As measured, undoped Zn2SiO4 (willemite, R-3) has a band gap of 5.4 eV. Within HSE12s, Zn-site Ca in zinc silicate [I-42d] (1 in 8) is found to have a calculated widest band gap in the vicinity of the Fermi level of 5.197 eV and a calculated occupied-unoccupied gap of 5.197 eV.

Within GGA-PBEsol, a (110) slab of HfPdCu [I4mm] (9.5 Å film) is found to have a surface energy γ of 1.76 J m-2.

Within HISS, calcium platinum hydride (CaPtH4) [No. 71] is found to have a calculated energy band gap of 2.24 eV.

Zn-site Ga in CoPtZn$_{2}$ [Fm-3m] (1 in 16) was studied in HSE (remark: doubtful: it includes the strain energy of another functional's geometry), where its ΔE$_{sub}$ equals -0.79 eV.

Within r²SCAN, Y2CoMnO6 [P21/c] is found to have a maximum local spin moment of 2.762 μB.

Within r²SCAN, P at the C position in HfSrB2C2 [P-3m1] (1 in 8) is found to have a ΔE$_{sub}$ of 0.79 eV.

A neutral Te-on-Se antisite (site 1 of 3) in Cd4Hg2Se3Te3 [P3m1] (36-atom cell) was studied in r²SCAN, where its average nearest-neighbor outward relaxation at the defect site equals 0.131 angstrom and its greatest distance moved by any host atom equals 0.149 angstrom.

A (010) slab of Bi$_{4}$S$_{5}$Se [C2/m] (4.0 Å film) was studied in r²SCAN, where its conduction band minimum below the vacuum level equals 4.09 eV.

Within CAM-B3LYP, MgHg6Te7 [Cm] is found to have a calculated widest band gap in the vicinity of the Fermi level of 2.295 eV and a calculated occupied-unoccupied gap of 2.295 eV.

A (001) slab of ZrTiSb$_{2}$ [P2$_{1}$] (11.0 Å film) was studied in r²SCAN, where its surface energy γ equals 1.40 J m-2.

Within HSE, Ba$_{2}$Zn$_{4}$AlSn$_{3}$ [P-4m2] is found to have a D(E) averaged from about 0.4 eV below to about 0.4 eV above E$_{F}$ of 0.251 states/eV per atom.

Within HSE, Sr3CaAl8 [Cm] is found to have a D(E) averaged from about 0.4 eV below to about 0.4 eV above E$_{F}$ of 0.420 states/eV per atom.

Zn substituting for Al in Ti6Al2N [P-3m1] (1 in 6) was studied in LDA, where its D(E) averaged from about 0.4 eV below to about 0.4 eV above E$_{F}$ equals 1.026 states/eV per atom.

Within PET-OMAD-S (machine-learned potential), K$_{2}$PdS$_{2}$ [Pbam] is found to have a volume of 23.9 Å^3/atom.

The (11-20) surface of LiLa2TaO6 [R-3] (11.3 Å film) was studied in GGA-PBEsol (remark: doubtful: the cells may differ in a second way, such as a distortion that only some of them made, so their differences needn't come from the stated change), where its valence band maximum below the vacuum level equals 6.45 eV.

Within LDA, NiCu$_{2}$Al [P4/mmm] is found to have a D(E) averaged from about 0.4 eV below to about 0.4 eV above E$_{F}$ of 0.412 states/eV per atom.